| Formula | Space group | Case | Functional | Result |
|---|---|---|---|---|
| HgCdTe2 | Cm | - | MACE-MPA-0 (machine-learned potential) | average volume per atom 36.9 Å^3/atom |
| Cd3Se2Te(11-20) | P3m1 | 9.0 Å film | HSE06@PBE | electron affinity (EA) 4.11 eV |